DFT results

MEAM (force field) gives the (010) surface of VPd5 [Cmmm] (22.8 Å film) a surface energy of 1.77 J/m².

PET-OMAD-S (machine-learned potential) gives the (0 0 1) RuPt2 surface [I4/mmm] (5.8 Å film) a surface energy of 1.75 J/m².

MACE-MPA-0 (machine-learned potential) predicts that MgIrSn [P4/nmm] has a shear modulus (Hill average) of 26.00 GPa, a Young's modulus (Hill average) of 70.41 GPa, an elastic constant C11 of 130.1 GPa, an elastic constant C12 of 28.11 GPa, an elastic constant C13 of 62.29 GPa and an elastic constant C33 of 184.9 GPa.

r²SCAN+D3(BJ)-ATM predicts that the point defect V_Y⁰ in Ca2YCu2 [P4/mbm] (30-atom cell) has a density of states within about 0.4 eV of the Fermi level of 0.694 states/eV per atom.

BEEF-vdW predicts that the (1 1 0) Ni4CuSn surface [C2/m] (13.0 Å film) has a work function of 4.83 eV.

DFT (PBEsol) gives the (10-10) surface of YScSb2 [P-3m1] (14.5 Å film) a surface energy of 0.93 J/m².

vdW-DF-cx predicts that SnZnS2 [P63mc] has an elastic constant C13 of 33.34 GPa, an elastic constant C33 of 110.5 GPa, an elastic constant C44 of 14.73 GPa and a Poisson's ratio (Hill average) of 0.342.

r2SCAN meta-GGA gives the point defect Ga_Pt⁰ (site 1 of 3) in Ca2Pt4Zn3Ga [P-4m2] (30-atom cell) a mean outward shift of the defect site's first shell of neighbours of 0.024 Å and a largest shift of a host atom of 0.116 Å.

HSE06 hybrid DFT predicts that the (1 0 0) AgCd2GaO4 surface [I-42m] (10.2 Å film) (remark: doubtful: it includes the strain energy of another functional's geometry) has a surface energy of 1.12 J/m².

HSE06 hybrid DFT gives Sb substituting for Nb in Nb2AlC MAX phase [P63/mmc] (1 in 16) a density of states within about 0.4 eV of the Fermi level of 0.311 states/eV per atom.

PBEsol+DMFT gives the point defect Ni_Li (site 2 of 2) in hexagonal LiO (1 in 16) a largest lasting moment of a d shell in the paramagnet of 1.145 μB and a largest instantaneous moment of a d shell of 1.437 μB.

r2SCAN meta-GGA gives the (11-20) CdGa2HfO6 surface [P-3m1] (6.8 Å film) a calculated band gap of 2.29 eV.